{"formula": "SSb2Te2", "sg": "P2/m, monoclinic", "case": "uniaxial ε_[010] = +2%, ε_⊥ = 0", "xc": "B3PW91", "computed VBM–CBM gap [eV]": 0.89}
{"formula": "Al4CaMg4N8Sr", "sg": "P1, triclinic", "case": "+0.75% biaxial strain parallel to (001)", "xc": "r²SCANh", "computed VBM–CBM gap [eV]": 3.60}
{"formula": "calcium iridium arsenide Ca2Ir3As4", "sg": "P4mm, tetragonal", "xc": "r2SCAN meta-GGA", "computed VBM–CBM gap [eV]": 0.00}
{"formula": "intermetallic Hf3Nb3Pt2", "sg": "Pmm2, orthorhombic", "xc": "HSE06 hybrid DFT", "computed VBM–CBM gap [eV]": 0.00}
{"formula": "GeO3Zn ilmenite", "case": "-2.25% biaxial strain parallel to (11-20)", "xc": "rMGGAC", "computed VBM–CBM gap [eV]": 3.51}
{"formula": "AlB2-type B2Mn", "case": "[1-100]–[0001] shear strain: +3.38%", "measured": "unstrained B2Mn (P6/mmm): band gap 0 eV (a metal, no gap)", "xc": "PBEsol+SOC", "computed VBM–CBM gap [eV]": 0.00}
{"formula": "platinum thallium fluoride PtTl2F6", "sg": "P-3m1, trigonal", "case": "uniaxial [1-100] strain of +1.5%", "xc": "HSE06 hybrid DFT", "computed VBM–CBM gap [eV]": 3.86}
{"formula": "GeHfO4", "sg": "C2/m, monoclinic", "xc": "GW (G0W0@HSE06)", "computed VBM–CBM gap [eV]": 6.27}
{"formula": "Al4BAs4Sb", "sg": "R3m", "case": "on the lattice of Ga4BAs4Sb", "xc": "HSE06 hybrid DFT", "computed VBM–CBM gap [eV]": 0.00}
{"formula": "Ga2N3P3Sc4", "sg": "P3m1, trigonal", "xc": "HSE06 hybrid DFT", "computed VBM–CBM gap [eV]": 0.97}
{"formula": "cesium scandium iodide Cs2ScI5", "sg": "P4/mmm, tetragonal", "xc": "DFT (PBEsol)", "computed VBM–CBM gap [eV]": 1.78}
{"formula": "CdPb5SeTe5", "sg": "P3m1, trigonal", "case": "in the Pb5ZnSeTe5 lattice", "xc": "HSE06 hybrid DFT", "computed VBM–CBM gap [eV]": 0.99}
{"formula": "FLuS", "sg": "R-3m, rhombohedral", "case": "[0001]–[11-20] shear strain: +2.25%", "xc": "r2SCAN meta-GGA", "computed VBM–CBM gap [eV]": 2.70}
{"formula": "La4GeSi3", "sg": "Pmm2", "case": "+0.75% biaxial strain in the (001) plane", "xc": "HISS", "computed VBM–CBM gap [eV]": 0.00}
{"formula": "SrNiO3", "sg": "P63mc", "xc": "MS2", "computed VBM–CBM gap [eV]": 1.86}
{"formula": "C14H14N4O6", "sg": "P-1, triclinic", "case": "uniaxial [010] strain of -2.4%", "xc": "RS-DDH", "computed VBM–CBM gap [eV]": 5.24}
{"formula": "Cd2Zn3S3Te2", "sg": "R3m", "case": "on the lattice of Mg2Zn3S3Te2", "xc": "DFT (PBEsol)", "computed VBM–CBM gap [eV]": 0.41}
{"formula": "intermetallic LaY2Fe9", "sg": "R-3m, rhombohedral", "xc": "SOGGA", "computed VBM–CBM gap [eV]": 0.00}
{"formula": "Cl6PdS2", "sg": "P-1, triclinic", "xc": "SOGGA11-X", "computed VBM–CBM gap [eV]": 4.98}
{"formula": "Ge5N8Sn", "sg": "F-43m, cubic", "case": "in the SnSi5N8 lattice", "xc": "HSE06 hybrid DFT", "computed VBM–CBM gap [eV]": 4.11}
{"formula": "intermetallic Ag8Cu", "sg": "P-3m1, trigonal", "xc": "HSEsol", "computed VBM–CBM gap [eV]": 0.00}
{"formula": "radium lanthanum osmium oxide Ra2LaOsO6", "sg": "Fm-3m, cubic", "case": "+2% biaxial strain parallel to (001)", "xc": "HSE06 hybrid DFT", "computed VBM–CBM gap [eV]": 1.87}
{"formula": "TlPbBr3", "sg": "Pnma", "xc": "HSE06 hybrid DFT", "computed VBM–CBM gap [eV]": 3.28}
{"formula": "MgAl2Se4", "sg": "P-42m", "case": "P-42m order", "xc": "r2SCAN meta-GGA", "computed VBM–CBM gap [eV]": 2.68}